First-principles data

| compound | space group | case | theory | remark | result | experiment |
|---|---|---|---|---|---|---|
| Y3Sc4N7 | R3m | - | DFT (PBEsol) | - | bulk modulus K 191 GPa | - |
| WTi3O8 | Cmmm | - | DFT (PBE) | doubtful | density of states N(E) averaged over approximately EF ± 0.4 eV 0.509 states/eV per atom | - |
| GaP | - | - | PBE+D4 | doubtful: it includes the strain energy of another functional's geometry | formation energy per atom -0.43 eV atom⁻¹ | formation enthalpy = -24.8 kcal/mol (sphalerite, 298 K, from cell with red phosphorus, emf) |
| GaAlAs2 | Pmn21 | - | DFT (PBEsol) | - | formation energy per atom -0.37 eV atom⁻¹ | - |
| In2GaAlO6 | R3 | - | DFT (PBE) | - | lattice constant a 5.262 Å; c-axis lattice parameter 13.80 Å | - |
| (0 1 0)-oriented HfZrS4 surface | P21/c | 12.5 Å film | DFT (PBEsol) | - | electron affinity (EA) 5.51 eV | - |
| (0 1 0)-oriented monoclinic Cu2GeS3 surface | Cc | 11.2 Å film | HSEsol | - | E_vac − E_VBM 5.84 eV | - |
| TiSiC2 | P3m1 | phosphorus atom occupying a carbon lattice site (site 6 of 6), 1 in 18 | DFT (PBEsol) | - | largest single-site spin moment (m_max) 0.101 Bohr magnetons | - |
| MoS2 | - | sheet | r2SCAN meta-GGA | - | E_vac − E_VBM 6.09 eV | - |
| (1 0 0)-oriented Ba2Ni5Ge4 surface | C2/m | 10.8 Å film | DFT (PBEsol) | - | mean NN distance 2.481 Å; film thickness (nucleus to nucleus) 9.135 Å; smallest interatomic separation 2.267 Å | - |
| In2GaAlN4 | I-4 | - | DFT (PBE) | - | computed maximum gap around the Fermi energy 0.853 eV; computed highest occupied to lowest unoccupied eigenvalue gap 0.853 eV | - |
| Na3Cl2Br | P-6m2 | (11-20) surface, 4.0 Å film | MACE-MPA-0 (machine-learned potential) | - | specific surface energy 0.16 J/m² | - |
| Ti2GeSiO8 | C2 | - | DFT (PBEsol) | - | polycrystalline shear wave velocity 2.750 km/s; elastic-constant Debye temperature TD 329.1 K | - |
| (11-20)-oriented AlCo surface | P-6m2 | 4.1 Å film | DFT (PBE) | doubtful: it includes the strain energy of another functional's geometry | specific surface energy 2.28 J/m² | - |
| SnGe7 | Amm2 | - | r2SCAN meta-GGA | - | lattice constant a 4.094 Å; b lattice parameter 8.200 Å; c-axis lattice parameter 11.61 Å | - |
| (11-20)-oriented beta-NaS surface | P63/mmc | 9.0 Å film | DFT (PBE) | - | specific surface energy 0.38 J/m² | - |
| In5PAs4 | I-4m2 | - | DFT (PBEsol) | - | V/N 27.7 Å³/atom | - |
| HfZr2TiO8 | I-4 | - | r2SCAN meta-GGA | - | lattice constant a 5.027 Å; c-axis lattice parameter 10.44 Å | - |
| CdZnS2 | P3m1 | I substituting for S (next to 1 Cd and 3 Zn), 12.5% I | DFT (PBEsol) | - | computed maximum gap around the Fermi energy 1.116 eV; computed highest occupied to lowest unoccupied eigenvalue gap 0.000 eV | - |
| (11-20)-oriented η-Hf3N2 surface | - | 8.0 Å film | rev-vdW-DF2 | - | vacuum work function 3.42 eV | - |
| WMoN2 | Pmm2 | - | DFT (PBE) | - | bulk modulus K 355 GPa | - |
| MgSb2 | P21/m | - | DFT (PBEsol) | - | density of states N(E) averaged over approximately EF ± 0.2 eV 0.330 states/eV per atom; shear modulus (VRH average) 16.93 GPa; polycrystalline Young's modulus (Hill) 44.56 GPa | - |
| Fe3Ni2 | C2/m | - | PET-OMat-S (machine-learned potential) | - | V/N 11.4 Å³/atom | - |
| InAl2Sb3 | P3m1 | (11-20) surface, 4.5 Å film | PBEsol+D3 | - | electron affinity (EA) 3.56 eV | - |
| (0 0 1)-oriented Te surface | Pm-3m | 19.2 Å film | DFT (PBE) | - | vacuum work function 4.68 eV | Te (amorphous): work function = 4.95 eV |
| alpha-Si3N4 | P31c | bismuth atom occupying a silicon lattice site (site 1 of 2), 1 in 12 | DFT (PBEsol) | - | lattice constant a 7.911 Å; c-axis lattice parameter 5.733 Å; average bond length at the dopant site (4 nearest neighbors) 2.136 Å; change in average atomic volume 5.333 % | - |
| SnGeSe4 | - | sheet | PBE+D3(BJ) | - | electron affinity (EA) 5.46 eV | - |
| (0001)-oriented 2H-Ag surface | - | 4.7 Å film | SCC-DFTB (tight binding) | - | specific surface energy 1.03 J/m² | Ag (Fm-3m): mean surface energy = 1.14 J/m² (crystal-vapor) |
| SnSi2Ge3 | Imm2 | - | DFT (PBEsol) | doubtful: the gap is so narrow that the bands may be inverted | CBM effective mass 0.26 m_e | - |
| BaPbF2ClI | Pm | - | WC | doubtful: it includes the strain energy of another functional's geometry | formation energy per atom -2.39 eV atom⁻¹ | - |
| W2MoS3Se3 | Cm | sheet, 1 layer | HSE06@PBE | - | computed electronic band gap 2.31 eV | - |
| Pb3Si3N8 | C2 | - | DFT-LDA | - | density of states N(E) averaged over approximately EF ± 0.4 eV 0.051 states/eV per atom | - |